1. hydroxylated monoclinic HfO2(-111), with 2.3 terminal OH and 2.3 bridging OH per nm², surface O atom (bonded to 2 Hf, and to C of the adsorbate; 0.8 Å below the adsorbate-free surface's top heavy atom) beside intact adsorbed C2H2, coverage 0.76 per nm²: HSE06 ΔSCF on r²SCAN+rVV10 geometries (remark: its lab check passed, but had no case like this; a bond of the surface opens) O 1s binding energy (referenced to the vacuum level of the adsorbate-free surface, calibrated to one measured line) 536.71 eV, O 1s CLS relative to the substrate component 1.52 eV